According to r²SCAN, γ′-trinickel aluminide has a net spin moment of 0.23 Bohr magnetons per atom. Experimentally, it has a saturation moment per atom of 0.0575 μB (L12).

According to r²SCAN, Cu2HgSiSe2S2 (C2) has a net spin moment of 0.00 Bohr magnetons per atom.

At the r2SCAN+U level, monoclinic F₁₁Hf₂NaV (C2/m, monoclinic) shows a net spin moment of 0.00 Bohr magnetons per atom.

At the r²SCAN level, Y3Rh (Pnma) shows a net spin moment of 0.13 Bohr magnetons per atom.

At the r²SCAN level, tetragonal BeO₂Zn (I4̄2d, tetragonal) shows a net spin moment of 0.00 Bohr magnetons per atom.

According to r2SCAN+U, monoclinic Ag₂MnO₄Zn (P2/c, monoclinic) has a net spin moment of 0.00 Bohr magnetons per atom.

According to r²SCAN, tetragonal AuNb (P4/nmm, tetragonal) (remark: the magnetic order is undecided) has a net spin moment of 0.00 Bohr magnetons per atom.

According to r²SCAN, hexagonal Fe₂Ge₃Mn₃ (P6₃/mcm, hexagonal) has a net spin moment of 1.82 Bohr magnetons per atom.

According to r²SCAN, monoclinic BaCu₂Mg₂ (C2/m, monoclinic) has a net spin moment of 0.00 Bohr magnetons per atom.

At the r²SCAN level, monoclinic B₄Cr₃Ta₂ (C2/m, monoclinic) shows a net spin moment of 0.00 Bohr magnetons per atom.

At the r²SCAN level, Ba2V2O7 (P-1) shows a net spin moment of 0.00 Bohr magnetons per atom.

According to r²SCAN, orthorhombic CuSr₂Zn₃ (Imm2, orthorhombic) has a net spin moment of 0.00 Bohr magnetons per atom.

According to r2SCAN+rVV10, orthorhombic Ge₆Y₅ (Cmmm, orthorhombic) has a net spin moment of 0.00 Bohr magnetons per atom.

At the SCAN level, trigonal CaO₆SiTe (P312, trigonal) shows a net spin moment of 0.00 Bohr magnetons per atom.

At the r2SCAN+U level, rhombohedral Fe₅O₈Si (R3m, rhombohedral) shows a net spin moment of 0.86 Bohr magnetons per atom.

At the r2SCAN+U level, Mg30NbVO32 (P4/mmm) shows a net spin moment of 0.00 Bohr magnetons per atom.

At the r²SCAN level, cubic Eu₂H₆Os (Fm3̄m, cubic) shows a net spin moment of 1.56 Bohr magnetons per atom.

According to r²SCAN, orthorhombic InO(OH) (indium oxide hydroxide) (Pmn2₁, orthorhombic) has a net spin moment of 0.00 Bohr magnetons per atom.

At the HSE level, Bi2(SO3)2(SO4) (C2/c) shows a net spin moment of 0.00 Bohr magnetons per atom.

At the r²SCAN level, orthorhombic GaO₆Y₃ (Cmc2₁, orthorhombic) shows a net spin moment of 0.00 Bohr magnetons per atom.

According to GGA-PBEsol, umangite (Cu₃Se₂) has a net spin moment of 0.00 Bohr magnetons per atom.

According to r²SCAN, TiTa2Fe8Al (P3m1) has a net spin moment of 1.26 Bohr magnetons per atom.

At the r2SCAN+U level, tetragonal Gd₂CuO₄ (gadolinium copper oxide) (I4/mmm, tetragonal) shows a net spin moment of 0.00 Bohr magnetons per atom.

According to r²SCAN, Ruddlesden-Popper O₄Sr₂Zr (I4/mmm, tetragonal) has a net spin moment of 0.00 Bohr magnetons per atom.